Relaxed structures from a DFT study of Ni(CO)4 adsorbed on Ni/Si-terminated NiSi(111) precovered with 2.6 N(CH3)2 per nm²

They can include metastable forms and reference structures, such as a clean host or a free molecule. Learned potentials proposed many of the starting structures, and made any amorphous part.

A slab (C10H18N3Ni43O4Si48), relaxed in rev-vdW-DF2 with the first 51 atoms held:
126
Lattice="12.2077 0 0 -3.6401 9.4845 0 0 0 27.5" pbc="T T F"
Si 10.925 0.632 6
Si 5.643 3.794 6
Si 0.36 6.955 6
Ni 10.224 2.833 6.214
Ni 4.942 5.995 6.214
Ni -0.341 9.156 6.214
Si 5.426 0.475 6.349
Si 0.144 3.637 6.349
Si 7.069 6.798 6.349
Si 1.746 1.488 6.425
Si 8.671 4.65 6.425
Si 3.389 7.811 6.425
Ni 3.874 2.291 6.56
Ni -1.409 5.453 6.56
Ni 5.516 8.614 6.56
Si 8.455 1.331 6.774
Si 3.172 4.492 6.774
Si -2.11 7.654 6.774
Ni 6.365 2.25 7.511
Ni 1.083 5.412 7.511
Ni 8.008 8.573 7.511
Ni -0.119 1.743 7.78
Ni 6.806 4.905 7.78
Ni 1.523 8.066 7.78
Si 9.998 2.662 8.517
Si 4.716 5.824 8.517
Si -0.567 8.985 8.517
Ni 2.372 1.702 8.731
Ni 9.297 4.863 8.731
Ni 4.015 8.025 8.731
Si 6.102 0.357 8.942
Si 4.499 2.505 8.866
Si 0.82 3.518 8.942
Si -0.783 5.667 8.866
Si 7.745 6.68 8.942
Si 6.142 8.828 8.866
Ni 8.229 1.16 9.077
Ni 2.947 4.321 9.077
Ni -2.336 7.483 9.077
Si 0.603 0.2 9.291
Si 7.528 3.361 9.291
Si 2.246 6.522 9.291
Ni 10.721 1.119 10.028
Ni 5.438 4.28 10.028
Ni 0.156 7.441 10.028
Ni 4.236 0.612 10.296
Ni -1.046 3.773 10.296
Ni 5.879 6.934 10.296
Si 2.147 1.531 11.033
Si 9.072 4.692 11.033
Si 3.789 7.854 11.033
Ni 6.728 0.591 11.195
Ni 1.42 3.75 11.306
Si -0.084 5.565 11.31
Ni 8.338 6.891 11.324
Si 8.865 1.378 11.405
Si 5.172 2.385 11.427
Si 3.578 4.519 11.415
Si -1.707 7.728 11.42
Si 6.805 8.727 11.441
Ni 7.301 3.163 11.535
Ni -3.237 9.48 11.536
Ni 2.062 6.37 11.629
Si -0.352 2.206 11.808
Si 1.361 8.569 11.781
Si 6.578 5.366 11.882
Ni 4.477 6.306 12.637
Ni 9.697 3.122 12.659
Ni -1.94 5.755 12.665
Ni 3.312 2.547 12.809
Ni 4.924 9.011 12.828
Ni -0.79 9.433 12.776
Si 6.579 0.393 13.548
Ni 0.51 5.425 13.454
Ni 7.495 8.81 13.637
Ni 5.732 2.533 13.658
Si 1.262 3.271 13.653
Si 8.212 6.545 13.737
Si 0.904 0.421 13.824
Si 7.789 3.377 13.831
Si -0.718 7.357 13.856
Ni -0.645 2 14.019
Si 4.198 4.311 13.954
Ni 1.361 8.152 13.978
Si 2.543 6.04 14.122
Si 5.824 7.414 14.112
Si 9.504 1.033 14.286
Si -1.347 4.296 14.32
Ni 6.333 5.141 14.257
Si 4.206 0.943 14.377
C 9.769 5.876 14.776
O -1.676 7.009 15.225
N 2.213 7.079 15.601
H 3.994 8.236 15.7
H 7.073 0.95 16.045
N 9.182 1.048 16.014
Ni 8.087 5.562 16.029
N 3.891 1.052 16.081
H 0.496 5.904 16.084
C 6.169 5.218 16.156
H -1.175 8.97 16.212
H 5.287 2.604 16.344
C 3.289 7.724 16.368
H 11.244 0.956 16.464
C 7.907 1.327 16.65
C 1.289 6.468 16.588
C 2.828 0.349 16.782
H 7.735 2.41 16.793
C 8.119 7.205 16.806
C 10.309 1.321 16.91
C 4.432 2.152 16.862
H 1.968 1.021 16.979
H 3.675 2.946 17.028
H 3.833 6.982 16.977
H 2.843 8.471 17.042
H 10.43 2.398 17.122
O 5.429 5.149 17.067
H 0.827 7.264 17.194
H 1.848 5.788 17.256
C 8.719 4.557 17.376
O 8.328 8.114 17.477
H 7.869 0.846 17.644
H -0.449 9.466 17.76
H 10.152 0.797 17.869
H 4.769 1.795 17.853
O 9.139 4.184 18.384

A slab (C10H18N3Ni43O4Si48), relaxed in rev-vdW-DF2 with the first 51 atoms held:
126
Lattice="12.2077 0 0 -3.6401 9.4845 0 0 0 27.5" pbc="T T F"
Si 10.925 0.632 6
Si 5.643 3.794 6
Si 0.36 6.955 6
Ni 10.224 2.833 6.214
Ni 4.942 5.995 6.214
Ni -0.341 9.156 6.214
Si 5.426 0.475 6.349
Si 0.144 3.637 6.349
Si 7.069 6.798 6.349
Si 1.746 1.488 6.425
Si 8.671 4.65 6.425
Si 3.389 7.811 6.425
Ni 3.874 2.291 6.56
Ni -1.409 5.453 6.56
Ni 5.516 8.614 6.56
Si 8.455 1.331 6.774
Si 3.172 4.492 6.774
Si -2.11 7.654 6.774
Ni 6.365 2.25 7.511
Ni 1.083 5.412 7.511
Ni 8.008 8.573 7.511
Ni -0.119 1.743 7.78
Ni 6.806 4.905 7.78
Ni 1.523 8.066 7.78
Si 9.998 2.662 8.517
Si 4.716 5.824 8.517
Si -0.567 8.985 8.517
Ni 2.372 1.702 8.731
Ni 9.297 4.863 8.731
Ni 4.015 8.025 8.731
Si 6.102 0.357 8.942
Si 4.499 2.505 8.866
Si 0.82 3.518 8.942
Si -0.783 5.667 8.866
Si 7.745 6.68 8.942
Si 6.142 8.828 8.866
Ni 8.229 1.16 9.077
Ni 2.947 4.321 9.077
Ni -2.336 7.483 9.077
Si 0.603 0.2 9.291
Si 7.528 3.361 9.291
Si 2.246 6.522 9.291
Ni 10.721 1.119 10.028
Ni 5.438 4.28 10.028
Ni 0.156 7.441 10.028
Ni 4.236 0.612 10.296
Ni -1.046 3.773 10.296
Ni 5.879 6.934 10.296
Si 2.147 1.531 11.033
Si 9.072 4.692 11.033
Si 3.789 7.854 11.033
Ni 1.446 3.739 11.244
Ni 6.698 0.599 11.335
Ni 8.331 6.881 11.292
Si 8.857 1.401 11.407
Si 3.591 4.533 11.429
Si -1.718 7.628 11.4
Si 6.835 8.725 11.38
Si 5.181 2.389 11.531
Si -0.096 5.533 11.476
Ni 0.416 0.004 11.566
Ni 7.308 3.178 11.64
Ni 2.038 6.338 11.563
Si -0.283 2.222 11.743
Si 1.343 8.52 11.73
Si 6.536 5.395 11.796
Ni -0.759 9.421 12.495
Ni 9.762 3.129 12.695
Ni 4.42 6.345 12.658
Ni 4.969 8.942 12.671
Ni 3.329 2.547 12.867
Ni -2.005 5.71 12.865
Si 1.271 3.413 13.6
Ni 7.482 8.781 13.559
Si 6.447 0.15 13.727
Ni 0.465 5.66 13.694
Si 8.158 6.567 13.656
Si 1.019 0.004 13.925
Ni -0.435 1.806 13.915
Si 7.946 3.736 13.917
Si 4.095 4.418 13.915
Si -1.059 7.504 13.929
Ni 1.116 8.127 13.895
Si 9.642 1.1 13.95
Ni 5.744 2.499 14.027
Ni 6.251 5.199 14.001
Si 5.737 7.452 14.252
Si 3.932 0.833 14.362
Si -1.039 4.076 14.355
Si 2.505 6.27 14.497
C 8.125 0.029 14.623
O 4.916 8.43 15.436
Ni 7.649 1.784 15.573
N 3.131 0.864 15.928
C 5.816 2.505 15.882
H 2.713 2.94 15.89
C 8.088 3.667 15.912
N -1.348 4.163 16.07
H -1.792 6.231 16.138
N 2.829 6.425 16.207
H 1.87 8.293 16.339
H 11.182 2.105 16.44
H 4.058 4.718 16.417
H -0.255 8.304 16.406
C 2.544 2.058 16.519
H 1.453 1.921 16.628
C -1.401 5.432 16.784
O 5.326 2.729 16.925
O 8.042 4.335 16.881
C -0.618 9.234 16.859
C -1.082 3.062 16.984
C 3.725 5.593 16.987
C 2.389 7.571 16.985
H -0.398 5.733 17.15
H -1.676 9.085 17.148
C 8.069 1.179 17.201
H 4.625 6.159 17.301
H 3.258 8.079 17.438
H 2.977 2.254 17.515
H -0.126 3.213 17.524
H 10.13 5.341 17.65
H 10.325 2.994 17.742
H 1.705 7.26 17.798
H -0.036 9.432 17.78
H 3.22 5.227 17.901
O 8.384 0.822 18.244

A slab (C10H18N3Ni43O4Si48), relaxed in rev-vdW-DF2 with the first 51 atoms held:
126
Lattice="12.2077 0 0 -3.6401 9.4845 0 0 0 27.5" pbc="T T F"
Si 10.925 0.632 6
Si 5.643 3.794 6
Si 0.36 6.955 6
Ni 10.224 2.833 6.214
Ni 4.942 5.995 6.214
Ni -0.341 9.156 6.214
Si 5.426 0.475 6.349
Si 0.144 3.637 6.349
Si 7.069 6.798 6.349
Si 1.746 1.488 6.425
Si 8.671 4.65 6.425
Si 3.389 7.811 6.425
Ni 3.874 2.291 6.56
Ni -1.409 5.453 6.56
Ni 5.516 8.614 6.56
Si 8.455 1.331 6.774
Si 3.172 4.492 6.774
Si -2.11 7.654 6.774
Ni 6.365 2.25 7.511
Ni 1.083 5.412 7.511
Ni 8.008 8.573 7.511
Ni -0.119 1.743 7.78
Ni 6.806 4.905 7.78
Ni 1.523 8.066 7.78
Si 9.998 2.662 8.517
Si 4.716 5.824 8.517
Si -0.567 8.985 8.517
Ni 2.372 1.702 8.731
Ni 9.297 4.863 8.731
Ni 4.015 8.025 8.731
Si 6.102 0.357 8.942
Si 4.499 2.505 8.866
Si 0.82 3.518 8.942
Si -0.783 5.667 8.866
Si 7.745 6.68 8.942
Si 6.142 8.828 8.866
Ni 8.229 1.16 9.077
Ni 2.947 4.321 9.077
Ni -2.336 7.483 9.077
Si 0.603 0.2 9.291
Si 7.528 3.361 9.291
Si 2.246 6.522 9.291
Ni 10.721 1.119 10.028
Ni 5.438 4.28 10.028
Ni 0.156 7.441 10.028
Ni 4.236 0.612 10.296
Ni -1.046 3.773 10.296
Ni 5.879 6.934 10.296
Si 2.147 1.531 11.033
Si 9.072 4.692 11.033
Si 3.789 7.854 11.033
Ni 1.426 3.733 11.235
Ni 6.71 0.575 11.264
Ni 8.348 6.881 11.252
Si 8.867 1.374 11.433
Si 5.148 2.39 11.449
Si 3.571 4.536 11.397
Si -1.701 7.685 11.429
Si 6.781 8.715 11.428
Ni 0.39 0.005 11.549
Ni 7.31 3.153 11.535
Si -0.119 5.547 11.46
Ni 2.018 6.336 11.537
Si -0.313 2.224 11.744
Si 1.321 8.546 11.784
Si 6.58 5.375 11.887
Ni 2.852 0.004 12.613
Ni 4.47 6.29 12.642
Ni 9.747 3.107 12.739
Ni 3.268 2.659 12.836
Ni -1.998 5.772 12.834
Ni 4.908 9.003 12.867
Si 6.508 0.335 13.649
Ni 5.719 2.563 13.646
Si 1.255 3.487 13.626
Si 8.191 6.601 13.616
Ni 7.423 8.812 13.588
Ni 0.475 5.733 13.651
Si 7.797 3.385 13.796
Si 2.548 6.576 13.847
Si 0.939 0.047 13.884
Ni -0.45 1.86 13.89
Si -1.068 7.54 14.002
Ni 1.094 8.288 13.968
Si 4.134 4.393 14.076
Si 9.607 1.071 14.245
Si 4.101 1.071 14.328
Si -1.079 4.15 14.305
Ni 6.385 5.127 14.262
Si 5.786 7.421 14.276
H 1.681 1.437 15.938
N 9.493 0.999 15.991
N 3.769 1.109 16.034
N -1.277 4.324 16.029
C 3.826 4.766 15.999
H 8.967 5.088 15.956
H 7.59 1.867 16.135
C 6.34 4.641 16.092
H 11.369 0.057 16.293
Ni 5.341 6.329 16.262
H 0.679 3.647 16.482
C 3.948 7.4 16.512
H 5.807 0.99 16.553
C 2.452 1.106 16.649
C 9.86 5.131 16.592
H -2.041 6.197 16.689
C 10.641 0.675 16.835
C 8.452 1.633 16.768
O 6.644 3.863 16.922
C -0.118 4.265 16.915
O 3.169 4.271 16.851
H 2.18 0.098 17.023
C 4.828 1.065 17.034
O 3.17 8.121 16.972
H 0.3 5.273 17.105
H 11.15 1.589 17.198
H 8.803 2.576 17.227
H 2.443 1.806 17.502
H 8.117 0.967 17.585
H 9.589 4.766 17.598
C 6.417 6.76 17.64
H 10.292 0.112 17.717
H 4.704 0.189 17.694
H 4.808 1.981 17.651
H -0.408 3.826 17.887
O 7.112 7.008 18.524

A slab (C10H18N3Ni43O4Si48), relaxed in rev-vdW-DF2 with the first 51 atoms held:
126
Lattice="12.2077 0 0 -3.6401 9.4845 0 0 0 27.5" pbc="T T F"
Si 10.925 0.632 6
Si 5.643 3.794 6
Si 0.36 6.955 6
Ni 10.224 2.833 6.214
Ni 4.942 5.995 6.214
Ni -0.341 9.156 6.214
Si 5.426 0.475 6.349
Si 0.144 3.637 6.349
Si 7.069 6.798 6.349
Si 1.746 1.488 6.425
Si 8.671 4.65 6.425
Si 3.389 7.811 6.425
Ni 3.874 2.291 6.56
Ni -1.409 5.453 6.56
Ni 5.516 8.614 6.56
Si 8.455 1.331 6.774
Si 3.172 4.492 6.774
Si -2.11 7.654 6.774
Ni 6.365 2.25 7.511
Ni 1.083 5.412 7.511
Ni 8.008 8.573 7.511
Ni -0.119 1.743 7.78
Ni 6.806 4.905 7.78
Ni 1.523 8.066 7.78
Si 9.998 2.662 8.517
Si 4.716 5.824 8.517
Si -0.567 8.985 8.517
Ni 2.372 1.702 8.731
Ni 9.297 4.863 8.731
Ni 4.015 8.025 8.731
Si 6.102 0.357 8.942
Si 4.499 2.505 8.866
Si 0.82 3.518 8.942
Si -0.783 5.667 8.866
Si 7.745 6.68 8.942
Si 6.142 8.828 8.866
Ni 8.229 1.16 9.077
Ni 2.947 4.321 9.077
Ni -2.336 7.483 9.077
Si 0.603 0.2 9.291
Si 7.528 3.361 9.291
Si 2.246 6.522 9.291
Ni 10.721 1.119 10.028
Ni 5.438 4.28 10.028
Ni 0.156 7.441 10.028
Ni 4.236 0.612 10.296
Ni -1.046 3.773 10.296
Ni 5.879 6.934 10.296
Si 2.147 1.531 11.033
Si 9.072 4.692 11.033
Si 3.789 7.854 11.033
Ni 6.724 0.575 11.239
Ni 1.432 3.73 11.234
Ni 8.329 6.877 11.285
Si 8.88 1.386 11.437
Si 5.168 2.382 11.445
Si 3.578 4.521 11.402
Si -0.122 5.545 11.447
Si -1.717 7.668 11.43
Si 6.786 8.722 11.432
Ni 7.322 3.149 11.53
Ni 0.385 0.005 11.575
Ni 2.027 6.333 11.565
Si 1.346 8.547 11.747
Si -0.327 2.221 11.756
Si 6.578 5.356 11.898
Ni 4.496 6.311 12.587
Ni -0.766 9.46 12.565
Ni 3.281 2.605 12.838
Ni 9.741 3.114 12.757
Ni -2 5.765 12.845
Ni 4.92 9.044 12.854
Si 6.515 0.33 13.619
Ni 5.718 2.549 13.64
Si 1.233 3.409 13.589
Ni 0.458 5.683 13.633
Si 8.186 6.582 13.642
Ni 7.418 8.797 13.615
Si 7.776 3.434 13.794
Si 0.969 0.019 13.938
Ni -0.456 1.807 13.903
Si 4.127 4.407 13.942
Si 2.554 6.382 13.912
Ni 1.156 8.2 13.915
Si -1.04 7.543 14.004
Si 5.732 7.425 14.237
Si 4.13 0.967 14.312
Si 9.589 1.076 14.283
Si -1.064 4.115 14.303
Ni 6.298 5.135 14.332
N 3.775 1.012 16.01
N 9.288 1.053 16.013
H 7.185 1.313 16.035
H 2.848 2.902 15.985
N -1.19 4.218 16.036
H 8.948 4.626 16.036
C 4.73 7.67 15.954
C 6.129 4.564 16.105
H 11.352 0.823 16.429
H 0.884 3.985 16.365
O 3.702 8.067 16.377
H 1.163 8.694 16.409
Ni 6.122 6.517 16.566
C 8.054 1.384 16.703
C 3.034 2.067 16.675
C 9.82 4.693 16.702
O 6.01 3.65 16.835
C 10.41 1.057 16.946
C -0.014 4.34 16.887
C 7.734 7.313 16.886
C 0.526 9.43 16.921
H 2.056 1.698 17.043
H 9.946 5.747 17.01
H 8.083 2.409 17.108
H 0.158 5.394 17.185
O 8.681 7.861 17.239
H -0.361 8.899 17.318
H 10.524 2.04 17.436
H 3.606 2.456 17.538
H 7.894 0.693 17.55
H 9.611 4.102 17.613
H 10.239 0.301 17.735
H 4.734 0.362 17.775
H -0.142 3.74 17.807
C 5.293 6.209 18.125
O 4.733 6.074 19.118

A slab (C10H18N3Ni43O4Si48), relaxed in rev-vdW-DF2 with the first 51 atoms held:
126
Lattice="12.2077 0 0 -3.6401 9.4845 0 0 0 27.5" pbc="T T F"
Si 10.925 0.632 6
Si 5.643 3.794 6
Si 0.36 6.955 6
Ni 10.224 2.833 6.214
Ni 4.942 5.995 6.214
Ni -0.341 9.156 6.214
Si 5.426 0.475 6.349
Si 0.144 3.637 6.349
Si 7.069 6.798 6.349
Si 1.746 1.488 6.425
Si 8.671 4.65 6.425
Si 3.389 7.811 6.425
Ni 3.874 2.291 6.56
Ni -1.409 5.453 6.56
Ni 5.516 8.614 6.56
Si 8.455 1.331 6.774
Si 3.172 4.492 6.774
Si -2.11 7.654 6.774
Ni 6.365 2.25 7.511
Ni 1.083 5.412 7.511
Ni 8.008 8.573 7.511
Ni -0.119 1.743 7.78
Ni 6.806 4.905 7.78
Ni 1.523 8.066 7.78
Si 9.998 2.662 8.517
Si 4.716 5.824 8.517
Si -0.567 8.985 8.517
Ni 2.372 1.702 8.731
Ni 9.297 4.863 8.731
Ni 4.015 8.025 8.731
Si 6.102 0.357 8.942
Si 4.499 2.505 8.866
Si 0.82 3.518 8.942
Si -0.783 5.667 8.866
Si 7.745 6.68 8.942
Si 6.142 8.828 8.866
Ni 8.229 1.16 9.077
Ni 2.947 4.321 9.077
Ni -2.336 7.483 9.077
Si 0.603 0.2 9.291
Si 7.528 3.361 9.291
Si 2.246 6.522 9.291
Ni 10.721 1.119 10.028
Ni 5.438 4.28 10.028
Ni 0.156 7.441 10.028
Ni 4.236 0.612 10.296
Ni -1.046 3.773 10.296
Ni 5.879 6.934 10.296
Si 2.147 1.531 11.033
Si 9.072 4.692 11.033
Si 3.789 7.854 11.033
Ni 6.706 0.565 11.255
Ni 1.423 3.727 11.255
Ni 8.348 6.888 11.257
Si 8.857 1.349 11.425
Si 3.574 4.51 11.425
Si -1.709 7.671 11.427
Si 5.162 2.382 11.477
Si -0.123 5.543 11.476
Si 6.804 8.704 11.478
Ni 0.382 0.006 11.578
Ni 7.308 3.167 11.577
Ni 2.024 6.329 11.575
Si -0.317 2.217 11.763
Si 6.609 5.378 11.763
Si 1.326 8.54 11.762
Ni 9.772 3.14 12.587
Ni 4.49 6.302 12.581
Ni -0.794 9.463 12.584
Ni 3.269 2.614 12.851
Ni -2.014 5.775 12.855
Ni 4.911 8.935 12.852
Si 6.503 0.272 13.635
Si 1.222 3.434 13.636
Si 8.145 6.592 13.64
Ni 5.723 2.509 13.693
Ni 0.44 5.671 13.689
Ni 7.366 8.829 13.694
Si 0.927 0.038 13.945
Ni -0.505 1.853 13.933
Si 7.851 3.206 13.942
Ni 6.416 5.016 13.934
Si 2.57 6.367 13.933
Ni 1.135 8.178 13.933
Si 9.508 1.216 13.984
Si 4.221 4.382 13.989
Si -1.058 7.543 13.993
Si 4.11 0.963 14.317
Si -1.165 4.122 14.325
Si 5.752 7.283 14.321
N 3.71 1.005 16.009
H 2.721 2.867 15.957
N -1.56 4.157 16.02
H 9.749 6.068 16
N 5.35 7.324 16.014
H 4.378 9.196 15.969
H -0.595 2.322 16.422
H 6.385 5.53 16.425
H 1.093 8.688 16.414
C 3.014 2.09 16.675
C 9.929 5.227 16.685
C 4.601 8.379 16.669
C 10.952 3.053 16.916
C 5.753 6.275 16.936
C 0.486 9.448 16.932
H 8.947 4.877 17.062
H 3.637 7.997 17.061
H 2.096 1.723 17.174
H 10.033 2.518 17.228
O 1.594 5.098 17.174
H 4.873 5.74 17.347
H 3.658 2.559 17.447
H -0.391 8.935 17.373
H 5.173 8.797 17.52
H -1.701 5.604 17.551
H 4.728 0.391 17.759
H -0.749 3.423 17.828
H 6.325 6.7 17.784
C 1.418 5.686 18.142
Ni 1.162 6.564 19.708
C -0.518 7.234 19.787
O -1.583 7.656 19.849
C 2.358 7.914 19.865
O 3.115 8.769 19.978
C 1.403 5.385 21.06
O 1.556 4.634 21.913

A slab (C10H18N3Ni43O4Si48), relaxed in rev-vdW-DF2 with the first 51 atoms held:
126
Lattice="12.2077 0 0 -3.6401 9.4845 0 0 0 27.5" pbc="T T F"
Si 10.925 0.632 6
Si 5.643 3.794 6
Si 0.36 6.955 6
Ni 10.224 2.833 6.214
Ni 4.942 5.995 6.214
Ni -0.341 9.156 6.214
Si 5.426 0.475 6.349
Si 0.144 3.637 6.349
Si 7.069 6.798 6.349
Si 1.746 1.488 6.425
Si 8.671 4.65 6.425
Si 3.389 7.811 6.425
Ni 3.874 2.291 6.56
Ni -1.409 5.453 6.56
Ni 5.516 8.614 6.56
Si 8.455 1.331 6.774
Si 3.172 4.492 6.774
Si -2.11 7.654 6.774
Ni 6.365 2.25 7.511
Ni 1.083 5.412 7.511
Ni 8.008 8.573 7.511
Ni -0.119 1.743 7.78
Ni 6.806 4.905 7.78
Ni 1.523 8.066 7.78
Si 9.998 2.662 8.517
Si 4.716 5.824 8.517
Si -0.567 8.985 8.517
Ni 2.372 1.702 8.731
Ni 9.297 4.863 8.731
Ni 4.015 8.025 8.731
Si 6.102 0.357 8.942
Si 4.499 2.505 8.866
Si 0.82 3.518 8.942
Si -0.783 5.667 8.866
Si 7.745 6.68 8.942
Si 6.142 8.828 8.866
Ni 8.229 1.16 9.077
Ni 2.947 4.321 9.077
Ni -2.336 7.483 9.077
Si 0.603 0.2 9.291
Si 7.528 3.361 9.291
Si 2.246 6.522 9.291
Ni 10.721 1.119 10.028
Ni 5.438 4.28 10.028
Ni 0.156 7.441 10.028
Ni 4.236 0.612 10.296
Ni -1.046 3.773 10.296
Ni 5.879 6.934 10.296
Si 2.147 1.531 11.033
Si 9.072 4.692 11.033
Si 3.789 7.854 11.033
Ni 6.715 0.569 11.255
Ni 1.418 3.725 11.271
Ni 8.351 6.894 11.261
Si 8.87 1.36 11.433
Si 3.571 4.508 11.421
Si -0.121 5.547 11.449
Si -1.703 7.688 11.423
Si 5.16 2.382 11.461
Si 6.813 8.709 11.469
Ni 0.394 0.003 11.572
Ni 7.31 3.164 11.564
Ni 2.029 6.332 11.576
Si -0.333 2.211 11.782
Si 6.615 5.38 11.758
Si 1.323 8.543 11.756
Ni 4.493 6.301 12.579
Ni -0.798 9.471 12.644
Ni 9.762 3.153 12.653
Ni -2.011 5.771 12.826
Ni 4.923 8.919 12.842
Ni 3.276 2.604 12.856
Si 6.526 0.255 13.629
Ni 0.47 5.646 13.642
Ni 5.732 2.494 13.664
Si 1.231 3.403 13.653
Si 8.155 6.583 13.652
Ni 7.38 8.82 13.683
Si 0.918 0.102 13.933
Si 7.826 3.237 13.896
Ni 6.401 5.025 13.926
Si 2.581 6.367 13.938
Si -1.053 7.501 13.947
Ni 1.14 8.159 13.92
Si 9.507 1.181 13.981
Ni -0.531 1.869 13.966
Si 4.218 4.373 13.964
Si 4.165 0.954 14.347
Si -1.131 4.163 14.329
Si 5.759 7.285 14.325
N -1.424 4.323 16.043
N 5.335 7.315 16.015
H 4.526 9.267 16.042
N 3.916 1.014 16.082
H 9.181 2.968 16.298
H 4.35 3.072 16.327
H -0.297 8.476 16.319
H 0.322 5.469 16.359
H 6.244 5.452 16.42
H 8.759 4.679 16.618
C 9.557 3.917 16.71
C 4.551 8.355 16.657
C -0.66 5.288 16.822
H 3.504 8.03 16.829
C 4.476 2.117 16.855
C 5.558 6.175 16.891
H -1.186 6.261 16.892
C 0.135 9.303 16.902
O 1.412 2.92 17.021
H 5.559 1.979 17.058
H 4.611 5.643 17.118
O 8.671 7.514 17.066
H 1.111 8.959 17.303
C 0.812 2.041 17.447
C 8.607 8.578 17.489
H 4.991 8.611 17.637
H 3.11 0.025 17.76
H 3.955 2.191 17.825
H 9.754 3.764 17.784
H -0.505 4.909 17.848
H 6.001 6.506 17.849
Ni -0.026 0.694 18.337
C 10.468 1.11 18.73
O 9.387 1.343 19.039
C 0.885 0.494 19.884
O 1.475 0.368 20.861
